Calculated properties

crystal; theory; −ΔE_ads(N₂) [kJ/mol]; −ΔE_ads(CO₂) [kJ/mol]; ρ [g/cc]; PLD [Å]
Cu on B in LEV-type silica with 4 Ge; the DFT code (rVV10); 94.5; 39.3; 1.89; 2.8